DFT results

Si: silicon with 1 As and 2 C added, and 2 Si removed, structure bd0814 / PBEsol / energy from the start 0.13 eV